Calculated properties

* unimolecular decomposition WSF⁻ → F⁻ + WS in vacuum: ωB97M-V//ωB97X-D3(BJ) (remark: not checked against measurements; a ground state's spin is unsure) dissociation energy at 0 K 4.76 eV
* gas-phase dissociation SnEt2⁻ → SnEt + C2H5⁻: ωB97M-V//ωB97X-D3(BJ) (remark: not checked against measurements) dissociation energy at 0 K 3.19 eV
* unimolecular decomposition MoF2Cl⁻ → F⁻ + MoFCl in vacuum: ωB97M-V//ωB97X-D3(BJ) (remark: not checked against measurements) dissociation energy at 0 K 3.69 eV
* reaction Fe(CO)(NO)2⁺(g) → Fe(CO)(NO)(g) + NO⁺(g): ωB97M-V//ωB97X-D3(BJ) (remark: not checked against measurements; spin-contaminated) dissociation energy at 0 K 3.44 eV
* gas-phase dissociation InMeCl2⁻ → InMeCl + Cl⁻: ωB97M-V//ωB97X-D3(BJ) (remark: not checked against measurements) dissociation energy at 0 K 1.99 eV
* gas-phase dissociation SnMeI⁻ → SnMe⁻ + I: ωB97M-V//ωB97X-D3(BJ) (remark: not checked against measurements) dissociation energy at 0 K 3.27 eV
* gas-phase dissociation Si(O)MeF⁻ → SiMeF + O⁻: ωB97M-V//ωB97X-D3(BJ) (remark: not checked against measurements) dissociation energy at 0 K 5.34 eV
* TiI⁺ → Ti⁺ + I in the gas phase: ωB97M-V//ωB97X-D3(BJ) (remark: not checked against measurements; unsure, as CCSD(T) disagrees; includes a large, rough spin-orbit shift) dissociation energy at 0 K 2.62 eV
* the gas-phase dissociation ZrH(NHMe)3⁻ → Zr(NHMe)3⁻ + H: ωB97M-V//ωB97X-D3(BJ) (remark: not checked against measurements; the ion is at best metastable) dissociation energy at 0 K 2.84 eV
* unimolecular decomposition RuO4⁻ → O⁻ + RuO3 in vacuum: ωB97M-V//ωB97X-D3(BJ) (remark: not checked against measurements; unsure, as CCSD(T) disagrees) dissociation energy at 0 K 5.13 eV
* the gas-phase dissociation TaH2F2⁺ → TaH2F + F⁺: ωB97M-V//ωB97X-D3(BJ) (remark: not checked against measurements) dissociation energy at 0 K 16.02 eV
* cleavage of free BCl(NH2)2⁺ into BCl(NH2) and NH2 with the charge remaining on BCl(NH2): ωB97M-V//ωB97X-D3(BJ) (remark: not checked against measurements) dissociation energy at 0 K 2.64 eV